Simulation summary

At the r2SCAN + SOC level, holes in the valence band of Ca3SiO (#74) (remark: The undoped crystal's own electrons and holes change the coefficient by 10 μV/K or more up to 10¹⁸ per cm³ at 600 K and up to 10¹⁹ at 900 K, and the second set's often at heavier doping and lower temperature too. Those values hang on the gap, and on giving electrons and holes the same relaxation time. r2SCAN usually makes a gap too narrow. HSE06 gives these bands a gap of 0.58 eV) shows a Seebeck coefficient at 900 K (doping 1e+18 per cm³) of 73 μV/K, a Seebeck coefficient at 900 K (doping 1e+19 per cm³) of 226 μV/K, a Seebeck coefficient at 900 K (doping 1e+20 per cm³) of 181 μV/K and a Seebeck coefficient at 900 K (doping 1e+21 per cm³) of 73 μV/K.
At the HSE06 + SOC level, electron transport in Na2Sn(OH)6 (#148) shows a Seebeck coefficient at 900 K (doping 1e+18 per cm³) of -535 μV/K, a Seebeck coefficient at 900 K (doping 1e+19 per cm³) of -338 μV/K and a Seebeck coefficient at 900 K (doping 1e+20 per cm³) of -156 μV/K.
At the HSE06 + SOC level, electrons in Ca3Si2O7 (Ima2) shows a Seebeck coefficient at 900 K (doping 1e+18 per cm³) of -546 μV/K, a Seebeck coefficient at 900 K (doping 1e+19 per cm³) of -350 μV/K and a Seebeck coefficient at 900 K (doping 1e+20 per cm³) of -164 μV/K.
At the r2SCAN + SOC level, holes in the valence band of Mg2C3 (#12) shows a Seebeck coefficient at 900 K (doping 1e+18 per cm³) of 778 μV/K, a Seebeck coefficient at 900 K (doping 1e+19 per cm³) of 580 μV/K, a Seebeck coefficient at 900 K (doping 1e+20 per cm³) of 385 μV/K and a Seebeck coefficient at 900 K (doping 1e+21 per cm³) of 211 μV/K.
According to r2SCAN + SOC, holes in the valence band of Sr3W2O9 (#167) has a Seebeck coefficient at 900 K (doping 1e+18 per cm³) of 758 μV/K, a Seebeck coefficient at 900 K (doping 1e+19 per cm³) of 560 μV/K, a Seebeck coefficient at 900 K (doping 1e+20 per cm³) of 362 μV/K and a Seebeck coefficient at 900 K (doping 1e+21 per cm³) of 168 μV/K.
At the HSE06 + SOC level, electron transport in AgCuHgSiS4 (#82) shows a Seebeck coefficient at 900 K (doping 1e+18 per cm³) of -455 μV/K, a Seebeck coefficient at 900 K (doping 1e+19 per cm³) of -264 μV/K and a Seebeck coefficient at 900 K (doping 1e+20 per cm³) of -125 μV/K.
At the HSE06 + SOC level, holes in SrMg2CrN4 (Pmn21) shows a Seebeck coefficient at 900 K (doping 1e+18 per cm³) of 795 μV/K, a Seebeck coefficient at 900 K (doping 1e+19 per cm³) of 597 μV/K, a Seebeck coefficient at 900 K (doping 1e+20 per cm³) of 400 μV/K and a Seebeck coefficient at 900 K (doping 1e+21 per cm³) of 215 μV/K.
At the r2SCAN + SOC level, holes in the valence band of BaAl2As2 (#14) (remark: The undoped crystal's own electrons and holes change the coefficient by 10 μV/K or more up to 10¹⁸ per cm³ at 900 K, and the second set's often at heavier doping and lower temperature too. Those values hang on the gap, and on giving electrons and holes the same relaxation time. r2SCAN usually makes a gap too narrow. HSE06 gives these bands a gap of 1.51 eV) shows a Seebeck coefficient at 900 K (doping 1e+18 per cm³) of 673 μV/K, a Seebeck coefficient at 900 K (doping 1e+19 per cm³) of 492 μV/K, a Seebeck coefficient at 900 K (doping 1e+20 per cm³) of 296 μV/K and a Seebeck coefficient at 900 K (doping 1e+21 per cm³) of 118 μV/K.
According to r2SCAN + SOC, electron transport in Ge3TeSe2 (#11) (remark: The undoped crystal's own electrons and holes change the coefficient by 10 μV/K or more up to 10¹⁸ per cm³ at 300 K, up to 10¹⁹ at 600 K and up to 10²⁰ at 900 K, and the second set's often at heavier doping and lower temperature too. Those values hang on the gap, and on giving electrons and holes the same relaxation time. r2SCAN usually makes a gap too narrow. HSE06 gives these bands a gap of 0.42 eV) has a Seebeck coefficient at 900 K (doping 1e+18 per cm³) of -123 μV/K, a Seebeck coefficient at 900 K (doping 1e+19 per cm³) of -169 μV/K, a Seebeck coefficient at 900 K (doping 1e+20 per cm³) of -206 μV/K and a Seebeck coefficient at 900 K (doping 1e+21 per cm³) of -118 μV/K.
According to r2SCAN + SOC, holes in BaCu2P4 (Fddd) (remark: The undoped crystal's own electrons and holes change the coefficient by 10 μV/K or more up to 10²¹ per cm³ at 300 K, up to 10²¹ at 600 K and up to 10²¹ at 900 K, and the second set's often at heavier doping and lower temperature too. Those values, of which some even have their sign reversed, hang on the overlap, and on giving electrons and holes the same relaxation time. r2SCAN can close a real gap. HSE06 gives these bands no gap) has a Seebeck coefficient at 900 K (doping 1e+18 per cm³) of 1 μV/K, a Seebeck coefficient at 900 K (doping 1e+19 per cm³) of 2 μV/K, a Seebeck coefficient at 900 K (doping 1e+20 per cm³) of 6 μV/K and a Seebeck coefficient at 900 K (doping 1e+21 per cm³) of 32 μV/K.
At the r2SCAN + SOC level, electron transport in Ca4SbPO (#107) shows a Seebeck coefficient at 900 K (doping 1e+18 per cm³) of -521 μV/K, a Seebeck coefficient at 900 K (doping 1e+19 per cm³) of -326 μV/K, a Seebeck coefficient at 900 K (doping 1e+20 per cm³) of -154 μV/K and a Seebeck coefficient at 900 K (doping 1e+21 per cm³) of -74 μV/K.
According to HSE06 + SOC, holes in hexagonal BiPO4 (P3121) has a Seebeck coefficient at 900 K (doping 1e+18 per cm³) of 826 μV/K, a Seebeck coefficient at 900 K (doping 1e+19 per cm³) of 628 μV/K, a Seebeck coefficient at 900 K (doping 1e+20 per cm³) of 429 μV/K and a Seebeck coefficient at 900 K (doping 1e+21 per cm³) of 234 μV/K.
At the HSE06 + SOC level, electrons in Ag2MgScF7 (Imm2) shows a Seebeck coefficient at 900 K (doping 1e+18 per cm³) of -573 μV/K, a Seebeck coefficient at 900 K (doping 1e+19 per cm³) of -376 μV/K and a Seebeck coefficient at 900 K (doping 1e+20 per cm³) of -188 μV/K.
According to r2SCAN + SOC, holes in the valence band of Zn2SiS4 (#121) has a Seebeck coefficient at 900 K (doping 1e+18 per cm³) of 785 μV/K, a Seebeck coefficient at 900 K (doping 1e+19 per cm³) of 586 μV/K, a Seebeck coefficient at 900 K (doping 1e+20 per cm³) of 390 μV/K and a Seebeck coefficient at 900 K (doping 1e+21 per cm³) of 206 μV/K.
At the HSE06 hybrid DFT level, electron transport in Er2O2(CN2) (#164) shows a Seebeck coefficient at 900 K (doping 1e+18 per cm³) of -602 μV/K, a Seebeck coefficient at 900 K (doping 1e+19 per cm³) of -404 μV/K, a Seebeck coefficient at 900 K (doping 1e+20 per cm³) of -216 μV/K and a Seebeck coefficient at 900 K (doping 1e+21 per cm³) of -82 μV/K.
According to HSE06 + SOC, holes in the valence band of cubic perovskite RbHgF3 has a Seebeck coefficient at 900 K (doping 1e+18 per cm³) of 764 μV/K, a Seebeck coefficient at 900 K (doping 1e+19 per cm³) of 566 μV/K, a Seebeck coefficient at 900 K (doping 1e+20 per cm³) of 367 μV/K and a Seebeck coefficient at 900 K (doping 1e+21 per cm³) of 169 μV/K.